Simulation summary

compound	symmetry	theory	result
Si1 Ta4 Zn1	P4/mcc	DFT (r2SCAN)	total DOS at the Fermi energy calculated with SOC 0.62 per eV per atom; cohesive energy Ec including the spin-orbit interaction 6.38 eV per atom
Np2 Pd1 Rb1 Se4	Cmcm	r²SCAN+rVV10	total DOS at the Fermi energy calculated with SOC 0.41 per eV per atom
Hg2 Sr1	P6/mmm	DFT (r2SCAN)	total DOS at the Fermi energy calculated with SOC 0.54 per eV per atom
Ba1 Cu1 N4 Pu2	Cmcm	DFT (r2SCAN)	total DOS at the Fermi energy calculated with SOC 0.29 per eV per atom
Sr2In3Bi2	C2/m	r²SCAN+rVV10	total DOS at the Fermi energy calculated with SOC 0.44 per eV per atom
CaPd2Sn	Pmmn	DFT (r2SCAN)	total DOS at the Fermi energy calculated with SOC 0.38 per eV per atom
Ti2 W1 Zr1	P4/mmm	DFT (r2SCAN)	total DOS at the Fermi energy calculated with SOC 1.60 per eV per atom; cohesive energy Ec including the spin-orbit interaction 5.54 eV per atom
Cr1 Pt4 Rh1	Fddd	DFT (r2SCAN)	total DOS at the Fermi energy calculated with SOC 1.30 per eV per atom; cohesive energy Ec including the spin-orbit interaction 5.09 eV per atom
Hf1 Pd8 V2	C2/m	DFT (r2SCAN)	total DOS at the Fermi energy calculated with SOC 0.70 per eV per atom
Co1 Ga1 Ni1 Ta1	F-43m	DFT (r2SCAN)	total DOS at the Fermi energy calculated with SOC 0.43 per eV per atom
Ga2 Pt3 Y1	P6_3/mmc	DFT (r2SCAN)	total DOS at the Fermi energy calculated with SOC 0.33 per eV per atom
Cu1 Pd4 Sb3 Sr2	P-4m2	DFT (r2SCAN)	total DOS at the Fermi energy calculated with SOC 0.46 per eV per atom
V6CoPt	Pm-3	DFT (r2SCAN)	total DOS at the Fermi energy calculated with SOC 0.87 per eV per atom; cohesive energy Ec including the spin-orbit interaction 5.01 eV per atom
La1 Se1 Te1 Y1	R3m	r²SCAN+rVV10	total DOS at the Fermi energy calculated with SOC 0.20 per eV per atom
PdCuAuZn	F-43m	DFT (r2SCAN)	total DOS at the Fermi energy calculated with SOC 0.33 per eV per atom
Hf1 Pt3 Sc2	Immm	DFT (r2SCAN)	total DOS at the Fermi energy calculated with SOC 0.40 per eV per atom; cohesive energy Ec including the spin-orbit interaction 6.18 eV per atom
La1 Ru2 Ta1	P4/mmm	DFT (r2SCAN)	total DOS at the Fermi energy calculated with SOC 0.77 per eV per atom; cohesive energy Ec including the spin-orbit interaction 6.17 eV per atom
Co6 Sn6 Zr1	P6/mmm	DFT (r2SCAN)	total DOS at the Fermi energy calculated with SOC 0.34 per eV per atom
Bi4 Mg3 Sr2	Cmce	r²SCAN+rVV10	total DOS at the Fermi energy calculated with SOC 0.29 per eV per atom
Al1 C2 Hf4 P1	P-6m2	DFT (r2SCAN)	total DOS at the Fermi energy calculated with SOC 0.36 per eV per atom; cohesive energy Ec including the spin-orbit interaction 6.77 eV per atom
Ag3 Sn1	Pmm2	DFT (r2SCAN)	total DOS at the Fermi energy calculated with SOC 0.30 per eV per atom
Hf8Rh2O	C2/m	DFT (r2SCAN)	total DOS at the Fermi energy calculated with SOC 0.82 per eV per atom; cohesive energy Ec including the spin-orbit interaction 6.44 eV per atom
Cu2 Pt5 Ta1	I4/mmm	DFT (r2SCAN)	total DOS at the Fermi energy calculated with SOC 0.36 per eV per atom; cohesive energy Ec including the spin-orbit interaction 5.60 eV per atom
As2 P1 Sb1	R3m	r²SCAN+rVV10	total DOS at the Fermi energy calculated with SOC 0.09 per eV per atom